compound  symmetry  case  method  remark  ²⁹Si isotropic hyperfine coupling constant [MHz]  b(²⁹Si) (A∥ = a + 2b) [MHz]
4H-SiC  P63mc  As on Si's site next to O on C's site, 4H polytype, charge +2, spin 1/2, on the hexagonal site of C and the quasi-cubic site of Si, about Cs symmetry, nucleus: Si with 4 C at 1.86 to 1.89 Å, 2.97 Å from the atom with the most spin, mean of 2 alike  PBEsol on HSE06 geometries  the isotropic part lacks core polarization  -28.9  -3.12
silicon-I  -  substitutional Cd (Cd_{Si}), charge 0, spin 1, about C3v symmetry, nucleus: Si with 4 Si at 2.31 to 2.36 Å, 2.31 Å from the atom with the most spin, mean of 3 alike  HSE  the ground state is unsure; the isotropic part lacks core polarization  3.85  -0.68